DFT results

orthorhombic ordered Cd0.5Zn0.5Se0.5Te0.5 [I2_12_12_1, no. 24], Hg on the Zn site, substitution level 1/8
functional: HISS+SOC
calculated largest Eg near the Fermi energy: 1.534 eV
calculated gap between the highest occupied and lowest unoccupied levels: 1.534 eV

tetragonal Ba3NiN2O [P4/mmm, no. 123], S on the N site, substitution level 1/8
functional: B3LYP
remark: doubtful: the cells may be in different spin or electronic states, so their differences needn't come from the stated change
calculated largest Eg near the Fermi energy: 1.222 eV
calculated gap between the highest occupied and lowest unoccupied levels: 0.000 eV
total spin magnetic moment of the cell: 5 Bohr magnetons